DFT results

## LaZnSbSe (space group P4/nmm, tetragonal)
DFT (r2SCAN) results
volume: 26.5 Å³/atom

## ZnHgSeTe (space group Pmm2, orthorhombic), +1% (100) biaxial strain
DFT (r2SCAN) results
calculated band gap: 0.00 eV